r2SCAN meta-GGA predicts that Al<sub>7</sub>C<sub>3</sub>N<sub>3</sub> (P6<sub>3</sub>mc) has a ρ<sub>calc</sub> of 3.08 g/cm³, an E<sub>compound</sub> − E<sub>competing</sub> phases of 110 meV per atom, an energy of cohesion of 5.56 eV per atom and a Fermi-level density of states of 0.10 per eV per atom. Experiment gives Al7C3N3 (P63mc) a density of 3.102 g/cm³ (X-ray density, X-ray diffraction). r2SCAN meta-GGA gives LaY<sub>3</sub>S<sub>6</sub> (P2<sub>1</sub>/m) a ρ<sub>calc</sub> of 4.12 g/cm³, an E<sub>compound</sub> − E<sub>competing</sub> phases of -11 meV per atom and an energy of cohesion of 5.86 eV per atom. r²SCAN+U+rVV10 predicts that CaMnCl4 (I41/a) has a ρ<sub>calc</sub> of 2.74 g/cm³ and an E<sub>compound</sub> − E<sub>competing</sub> phases of 30 meV per atom. r2SCAN meta-GGA predicts that Zr<sub>6</sub>Rh<sub>2</sub>Ga (I4/mcm) (without spin polarization) has a ρ<sub>calc</sub> of 7.66 g/cm³, an energy of cohesion of 5.87 eV per atom and a Fermi-level density of states of 0.732 per eV per atom. r²SCAN+D4 gives C5H3NCl4 (P1) (no spin) a ρ<sub>calc</sub> of 1.72 g/cm³. r²SCAN+U gives CaMn4O8 (Pmmn) a ρ<sub>calc</sub> of 3.93 g/cm³ and an E<sub>compound</sub> − E<sub>competing</sub> phases of 92 meV per atom. DFT (PBE) gives CsBa2I5 (Cmcm) (no spin) a ρ<sub>calc</sub> of 3.27 g/cm³ and an energy of cohesion of 3.11 eV per atom. Experiment gives CsBa2I5 (P21/c) a density of 4.8 g/cm³. r2SCAN meta-GGA gives AlNb<sub>3</sub>O<sub>6</sub> (P6<sub>3</sub>22) a ρ<sub>calc</sub> of 6.08 g/cm³, an E<sub>compound</sub> − E<sub>competing</sub> phases of 44 meV per atom and an energy of cohesion of 6.70 eV per atom. r2SCAN meta-GGA gives Ba2LaNbO6 (Fm-3m) a ρ<sub>calc</sub> of 6.08 g/cm³, an E<sub>compound</sub> − E<sub>competing</sub> phases of 26 meV per atom and an energy of cohesion of 6.42 eV per atom. r2SCAN meta-GGA gives LiMo3AsS5 (Cm) a ρ<sub>calc</sub> of 4.80 g/cm³, an E<sub>compound</sub> − E<sub>competing</sub> phases of 13 meV per atom and an energy of cohesion of 4.54 eV per atom. r²SCAN+rVV10 gives TaI2Br3 (C2/m) a ρ<sub>calc</sub> of 5.44 g/cm³, an E<sub>compound</sub> − E<sub>competing</sub> phases of 7 meV per atom and an energy of cohesion of 3.45 eV per atom. r²SCAN+D4 gives LaVON2 (Pma2) a ρ<sub>calc</sub> of 6.36 g/cm³ and an E<sub>compound</sub> − E<sub>competing</sub> phases of 29 meV per atom. r2SCAN meta-GGA predicts that LiPt2Zn (P4/mmm) has a ρ<sub>calc</sub> of 14.43 g/cm³, an energy of cohesion of 4.21 eV per atom and a Fermi-level density of states of 0.27 per eV per atom. r2SCAN meta-GGA gives YAlB<sub>4</sub> (Cmmm) a ρ<sub>calc</sub> of 4.32 g/cm³, an E<sub>compound</sub> − E<sub>competing</sub> phases of 15 meV per atom, an energy of cohesion of 5.95 eV per atom and a Fermi-level density of states of 0.11 per eV per atom. r2SCAN meta-GGA gives Hf<sub>5</sub>Ir<sub>3</sub> (P6<sub>3</sub>/mcm) a ρ<sub>calc</sub> of 16.22 g/cm³, an E<sub>compound</sub> − E<sub>competing</sub> phases of 19 meV per atom, an energy of cohesion of 7.50 eV per atom and a Fermi-level density of states of 0.87 per eV per atom. r²SCAN+rVV10 predicts that cesium manganese trichloride (CsMnCl<sub>3</sub>) (R-3m) has a ρ<sub>calc</sub> of 3.62 g/cm³, an E<sub>compound</sub> − E<sub>competing</sub> phases of -29 meV per atom and an energy of cohesion of 3.67 eV per atom. As measured, it has a density of 3.48 g/cm³ (CsMnCl3 I (rhombohedral, 9-layer), immersion).